crystal; symmetry; method; result
CrTiO3; C2; PBEsol+DMFT at 600 K, paramagnetic; "largest instantaneous local moment along one axis by DMFT 3.02 μB; paramagnet's largest lasting local moment along one axis by DMFT 2.9 μB"
Au3Fe4NaO12; Cc, #9; r²SCAN; "density 8.12 g/cm³; cohesive energy 4.24 eV/atom; states at Fermi level 0.142 per eV per atom"
Mn2Co2PdSb; P-3m1; r²SCAN; "density 8.95 g/cm³; cohesive energy 3.97 eV/atom; states at Fermi level 0.19 per eV per atom"
RhAgS2; R-3m, #166; PBE; net moment 0.00 μB per atom
AuRb2F4; P2_1/c, #14; PBE; "density 4.59 g/cm³; energy above competing phases 83 meV/atom; cohesive energy 3.28 eV/atom"
AlOF; P-3, #147; HSE06+D3; "calculated least direct gap 8.63 eV; density 3.56 g/cm³; energy above competing phases 78 meV/atom"
Cu4Ca2Si3P; P4mm, #99; r²SCAN; "density 4.72 g/cm³; energy above competing phases 15 meV/atom; cohesive energy 4.23 eV/atom; states at Fermi level 0.26 per eV per atom"
MnO(SO4)·H2O; C2, #5; r²SCAN; "largest atomic moment 2.09 μB; magnetisation 0.00 T; lead of parallel spins over the best other order -89 meV per magnetic atom"